Simulation summary

Ni substituting for Al at the Σ5 (210)[001] symmetric tilt grain boundary in L12 Al3Sc, one solute atom per 1.12 nm² by r2SCAN (remark: not checked against measurements) => Rice-Wang strengthening energy per solute atom (positive = strengthening, negative = embrittling), solute left at its as-cleaved site 1.25 eV, segregation-induced change in ideal work of fracture per unit area, solute staying at its as-cleaved site 0.18 J m⁻², ΔE_seg,surf vs substitutional site in bulk Al3Sc, as-cleaved solute position, negative if bound 0.29 eV
S substituting for Si at the (114)[1-10] symmetric tilt grain boundary in C11b WSi2, one solute atom per 0.82 nm² by r2SCAN (remark: not checked against measurements) => change in ideal work of separation per segregant atom, Rice-Wang thermodynamic model, segregant at its most favourable site on either fracture surface (negative if embrittling) -1.76 eV, ΔW_sep (solute at its lowest-energy fracture-surface site) -0.35 J m⁻², surface binding energy of the solute with respect to a substitutional site in bulk WSi2, most stable site on either fracture surface, negative for binding -3.34 eV
interfacial S in Mo(110)/bcc Ta(110) matched in a coincidence cell, one solute atom per 0.63 nm², matched at 9:8 surface cells, rotated by 19.5°, Ta strained by 1.1% and 1.1% by RPBE (remark: the same calculation in r2SCAN missed its lab check; an idealized interface, with no sites tried inside the Ta; an atom of the conductor has entered the other material) => Rice-Wang strengthening energy per solute atom (positive = strengthening, negative = embrittling), solute remaining on the Mo surface -3.15 eV
S_Si substitutional defect at the (111) twin boundary in MnP-type NiSi, one solute atom per 1.14 nm² by PBEsol (remark: not checked against measurements; the cut leaves faces that lie above the crystal's plain ones) => change in ideal work of separation per segregant atom, Rice-Wang thermodynamic model, segregant at its most favourable site on either fracture surface (negative if embrittling) -1.64 eV
H segregated to the coincidence interface between Ru(0001) and Ta-terminated TaN(0001) in the WC structure, one solute atom per 1.01 nm², matched at 16:13 surface cells, rotated by 13.9°, TaN strained by 2.2% and 2.2% by PBEsol (remark: the same calculation in r2SCAN missed its lab check; an idealized interface, with no sites tried inside the TaN; the conductor would break within itself first) => solute-induced change in the work of separation per solute atom in the Rice-Wang model, solute on the TaN side after fracture (negative = embrittling) -1.21 eV
Cl segregated at the Σ9 (221)[1-10] symmetric tilt grain boundary in fcc Cu, one solute atom per 0.77 nm² by PBEsol (remark: only its sign in r2SCAN was checked against measurements) => Rice-Wang strengthening energy per solute atom (positive = strengthening, negative = embrittling), solute left at its as-cleaved site -2.69 eV
F segregated at the Σ9 (114)[1-10] symmetric tilt grain boundary in bcc Mo, one solute atom per 0.84 nm² by RPBE (remark: only its sign in r2SCAN was checked against measurements) => change in ideal work of separation per segregant atom, Rice-Wang thermodynamic model, segregant at its most favourable site on either fracture surface (negative if embrittling) -3.16 eV
S in hcp Ru at the symmetric tilt grain boundary with boundary plane (11-23) and rotation axis [1-100], one solute atom per 0.83 nm² by RPBE (remark: only its sign in r2SCAN was checked against measurements) => change in ideal work of separation per segregant atom, Rice-Wang thermodynamic model, segregant at its most favourable site on either fracture surface (negative if embrittling) -2.80 eV
Au at the coincidence interface of Cu(111) with Ru(0001), one solute atom per 0.72 nm², matched at 13:12 surface cells, rotated by 16.1°, Ru strained by -2.7% and -2.7% by RPBE (remark: the same calculation in r2SCAN missed its lab check; an idealized interface, with no sites tried inside the Ru; the conductor would break within itself first) => Rice-Wang strengthening energy per solute atom (positive = strengthening, negative = embrittling), solute remaining on the Cu surface -0.46 eV
interstitial O at the Si-terminated CoSi2(111)/Si-terminated 3C-SiC(111) coincidence interface, one solute atom per 1.10 nm², matched at 9:13 surface cells, rotated by 13.9°, SiC strained by 1.5% and 1.5% by PBEsol (remark: the same calculation in r2SCAN missed its lab check; an idealized interface, with no sites tried inside the SiC; includes a transfer of charge that parted faces wouldn't have) => solute-induced change in the work of separation per solute atom in the Rice-Wang model, solute on the SiC side after fracture (negative = embrittling) -1.36 eV
interstitial F at a Σ11 (113)[1-10] symmetric tilt grain boundary in C1-structured NiSi2, one solute atom per 0.72 nm² by r2SCAN (remark: not checked against measurements) => change in ideal work of separation per segregant atom, Rice-Wang thermodynamic model, segregant at its most favourable site on either fracture surface (negative if embrittling) -1.14 eV, ΔW_sep (solute at its lowest-energy fracture-surface site) -0.25 J m⁻², energy to transfer the solute from an interstitial site in bulk NiSi2 to its most stable site on either fracture surface -3.48 eV
interstitial B at the metastable form of the coincidence interface of RuAl(110) with O-terminated α-quartz SiO2(0001), one solute atom per 1.26 nm², matched at 10:6 surface cells, rotated by 0°, SiO2 strained by 1.1% and -1% by PBEsol (remark: the same calculation in r2SCAN missed its lab check; an idealized interface, with no sites tried inside the SiO2; the partner has distorted; the clean interface may be only metastable; the interface was relaxed in a higher electronic state; the conductor would break within itself first; the fracture surfaces are metastable; the bare oxygen-rich face may have a lower form) => solute-induced change in the work of separation per solute atom in the Rice-Wang model, solute on the RuAl side after fracture (negative = embrittling) -0.10 eV
Ru at the coincidence interface of Cu(111) with C-terminated 3C-SiC(-1-1-1), one solute atom per 0.72 nm², matched at 13:9 surface cells, rotated by 13.9°, SiC strained by -1.4% and -1.4% by PBEsol (remark: the same calculation in r2SCAN missed its lab check; an idealized interface, with no sites tried inside the SiC) => Rice-Wang strengthening energy per solute atom (positive = strengthening, negative = embrittling), solute remaining on the Cu surface 0.27 eV
interstitial C at the coincidence interface of B20 CoSi(001) with N-terminated TiN(111), one solute atom per 1.15 nm², matched at 6:15 surface cells, rotated by 0°, TiN strained by 1.5% and -2.4% by PBEsol (remark: the same calculation in r2SCAN missed its lab check; an idealized interface, with no sites tried inside the TiN; the interface was relaxed in a higher electronic state) => solute-induced change in the work of separation per solute atom in the Rice-Wang model, solute on the TiN side after fracture (negative = embrittling) -0.77 eV
interstitial O at the Σ11 (113)[1-10] symmetric tilt grain boundary in fluorite CoSi2, one solute atom per 0.94 nm² by PBEsol (remark: not checked against measurements; the fracture surfaces are metastable) => Rice-Wang strengthening energy per solute atom (positive = strengthening, negative = embrittling), solute left at its as-cleaved site 0.71 eV
F at the Σ11 (113)[1-10] symmetric tilt grain boundary in fcc Rh, one solute atom per 0.84 nm² by RPBE (remark: only its sign in r2SCAN was checked against measurements) => Rice-Wang strengthening energy per solute atom (positive = strengthening, negative = embrittling), solute left at its as-cleaved site -2.52 eV
Cl→Al substitution (Cl in place of Al) at the Σ3 (111)[1-10] symmetric tilt GB in CsCl-structure NiAl, one solute atom per 0.57 nm² by r2SCAN (remark: not checked against measurements) => Rice-Wang strengthening energy per solute atom (positive = strengthening, negative = embrittling), solute left at its as-cleaved site -3.68 eV, segregation-induced change in ideal work of fracture per unit area, solute staying at its as-cleaved site -1.04 J m⁻², ΔE_seg,surf vs substitutional site in bulk NiAl, as-cleaved solute position, negative if bound -4.69 eV
interstitial O at the Al3Sc(111)/N-terminated TiN(111) coincidence interface, one solute atom per 0.87 nm², matched at 1:4 surface cells, rotated by 0°, TiN strained by -3.4% and -3.4% by RPBE (remark: the same calculation in r2SCAN missed its lab check; an idealized interface, with no sites tried inside the TiN; the fracture surfaces are metastable; the conductor would break within itself first) => solute-induced change in the work of separation per solute atom in the Rice-Wang model, solute on the Al3Sc side after fracture (negative = embrittling) -0.73 eV
interstitial H at the Si-terminated NiSi2(111)/Si-terminated 3C-SiC(111) coincidence interface, one solute atom per 1.13 nm², matched at 9:13 surface cells, rotated by 13.9°, SiC strained by 2.9% and 2.9% by PBEsol (remark: the same calculation in r2SCAN missed its lab check; an idealized interface, with no sites tried inside the SiC; the conductor would break within itself first) => solute-induced change in the work of separation per solute atom in the Rice-Wang model, solute on the NiSi2 side after fracture (negative = embrittling) -0.57 eV
P substituting for Co at the coincidence interface of Si-terminated CoSi2(111) with Ta-terminated WC-type TaN(0001), one solute atom per 0.86 nm², matched at 7:12 surface cells, rotated by 10.9°, TaN strained by -2.2% and -2.2% by RPBE (remark: the same calculation in r2SCAN missed its lab check; an idealized interface, with no sites tried inside the TaN; the conductor would break within itself first) => solute-induced change in the work of separation per solute atom in the Rice-Wang model, solute on the CoSi2 side after fracture (negative = embrittling) -1.16 eV
Zn substituting for Ru at the Σ5 (310)[001] symmetric tilt grain boundary in CsCl-type RuAl, one solute atom per 0.84 nm² by RPBE (remark: not checked against measurements) => change in ideal work of separation per segregant atom, Rice-Wang thermodynamic model, segregant at its most favourable site on either fracture surface (negative if embrittling) -1.08 eV
interstitial N at the coincidence interface of RuAl(110) with Ti(0001), one solute atom per 1.26 nm², matched at 10:18 surface cells, rotated by 5.3°, Ti strained by -2.2% and -4.2% by r2SCAN (remark: this method missed its lab check; an idealized interface, with no sites tried inside the Ti; the conductor would break within itself first) => Rice-Wang strengthening energy per solute atom (positive = strengthening, negative = embrittling), solute remaining on the Ti surface -0.87 eV, solute-induced change in work of separation, with the solute on the Ti side after fracture -0.11 J m⁻²
Si segregated to the coincidence interface between Ru(0001) and O-terminated alpha-quartz SiO2(0001), one solute atom per 0.82 nm², matched at 13:4 surface cells, rotated by 13.9°, SiO2 strained by -0.9% and -0.9% by PBEsol (remark: the same calculation in r2SCAN missed its lab check; an idealized interface, with no sites tried inside the SiO2; a lower, rearranged form isn't counted; the fracture surfaces are metastable; the bare oxygen-rich face may have a lower form) => Rice-Wang strengthening energy per solute atom (positive = strengthening, negative = embrittling), solute remaining on the Ru surface 0.47 eV
O segregant at the N-terminated Cu(111)/WC-type TaN(0001) coincidence interface, one solute atom per 0.66 nm², matched at 4:3 surface cells, rotated by 30°, TaN strained by -0.6% and -0.6% by PBEsol (remark: the same calculation in r2SCAN missed its lab check; an idealized interface, with no sites tried inside the TaN; the fracture surfaces are metastable) => solute-induced change in the work of separation per solute atom in the Rice-Wang model, solute on the TaN side after fracture (negative = embrittling) -3.41 eV
Ta segregant at the N-terminated Mo(110)/TiN(111) coincidence interface, one solute atom per 0.98 nm², matched at 14:13 surface cells, rotated by 0.8°, TiN strained by 0.2% and -2.7% by PBEsol (remark: the same calculation in r2SCAN missed its lab check; an idealized interface, with no sites tried inside the TiN; the fracture surfaces are metastable) => solute-induced change in the work of separation per solute atom in the Rice-Wang model, solute on the TiN side after fracture (negative = embrittling) -2.11 eV
Ta at the Cu(111)/β-Si3N4(0001) coincidence interface, one solute atom per 0.50 nm², matched at 9:1 surface cells, rotated by 0°, Si3N4 strained by -0.3% and -0.3% by RPBE (remark: the same calculation in r2SCAN missed its lab check; an idealized interface, with no sites tried inside the Si3N4; the fracture surfaces are metastable; the conductor would break within itself first; includes a transfer of charge that parted faces wouldn't have) => solute-induced change in the work of separation per solute atom in the Rice-Wang model, solute on the Si3N4 side after fracture (negative = embrittling) -0.63 eV
P at the coincidence interface of Ir(111) with O-terminated α-quartz SiO2(0001), one solute atom per 0.83 nm², matched at 13:4 surface cells, rotated by 13.9°, SiO2 strained by -0.4% and -0.4% by RPBE (remark: the same calculation in r2SCAN missed its lab check; an idealized interface, with no sites tried inside the SiO2; the partner has distorted; the fracture surfaces are metastable; the bare oxygen-rich face may have a lower form) => Rice-Wang strengthening energy per solute atom (positive = strengthening, negative = embrittling), solute remaining on the Ir surface 0.08 eV
B at the coincidence-lattice interface between Ir(111) and Si-terminated 3C-SiC(111), one solute atom per 0.77 nm², matched at 4:3 surface cells, rotated by 30°, SiC strained by 1.9% and 1.9% by r2SCAN (remark: this method missed its lab check; an idealized interface, with no sites tried inside the SiC; the conductor would break within itself first; includes a transfer of charge that parted faces wouldn't have) => solute-induced change in the work of separation per solute atom in the Rice-Wang model, solute on the SiC side after fracture (negative = embrittling) -0.16 eV, change in Griffith work of interfacial separation due to the solute, per unit area, solute on the SiC free surface after cleavage -0.03 J m⁻²
C at the Mo(110)/α-Al2O3(0001) coincidence interface with Al-terminated α-Al2O3, one solute atom per 0.77 nm², matched at 11:4 surface cells, rotated by 7.1°, Al2O3 strained by 2.4% and -3.9% by RPBE (remark: the same calculation in r2SCAN missed its lab check; an idealized interface, with no sites tried inside the Al2O3; the cell's two interfaces act on each other across the thin layer) => Rice-Wang strengthening energy per solute atom (positive = strengthening, negative = embrittling), solute remaining on the Mo surface 0.02 eV
NiAl(110)/α-quartz SiO2(0001) CSL heterointerface (O-terminated SiO2) with interstitial F, one solute atom per 1.74 nm², matched at 15:8 surface cells, rotated by 30°, SiO2 strained by 2.9% and 0.8% by RPBE (remark: the same calculation in r2SCAN missed its lab check; an idealized interface, with no sites tried inside the SiO2; the partner has distorted; the fracture surfaces are metastable; the conductor would break within itself first; the bare oxygen-rich face may have a lower form) => solute-induced change in the work of separation per solute atom in the Rice-Wang model, solute on the NiAl side after fracture (negative = embrittling) -1.45 eV
O at the coincidence interface of Ir(111) with Ti(0001), one solute atom per 1.02 nm², matched at 16:13 surface cells, rotated by 13.9°, Ti strained by 2.7% and 2.7% by RPBE (remark: the same calculation in r2SCAN missed its lab check; an idealized interface, with no sites tried inside the Ti; the interface's composition is only metastable; a lower structure may exist; a lower, rearranged form isn't counted; the conductor would break within itself first) => Rice-Wang strengthening energy per solute atom (positive = strengthening, negative = embrittling), solute remaining on the Ti surface -1.46 eV
Si substituting for Cu at the coincidence interface of Al-terminated θ-CuAl2(001) with two sheets of graphene, one solute atom per 1.08 nm², matched at 3:20 surface cells, rotated by 15°, graphene strained by 3.5% and -0.4% by rev-vdW-DF2 (remark: the same calculation in r2SCAN missed its lab check; an idealized interface, with no sites tried inside the graphene) => solute-induced change in the work of separation per solute atom in the Rice-Wang model, solute on the CuAl2 side after fracture (negative = embrittling) -0.02 eV